PBEsol gives AgCuLi₂S₂ (space group P6̄m2) a cell length a of 4.058 Å, a unit-cell parameter c of 6.569 Å, a volumetric mass density of 4.422 g/cm^3, an average nearest-neighbour interatomic distance of 2.511 Å, a minimum first-shell coordination distance d_min of Ag of 2.343 Å and a longest Ag–X distance (X = first-shell neighbor) of 2.343 Å. PBEsol predicts that Pt₄YZr (space group F4̄3m) (at 10 GPa) has a cell length a of 7.404 Å, a volumetric mass density of 15.71 g/cm^3, an average nearest-neighbour interatomic distance of 2.767 Å, a minimum first-shell coordination distance d_min of Zr of 3.069 Å, a longest Zr–X distance (X = first-shell neighbor) of 3.206 Å and a ΔV/V of -4.316 %.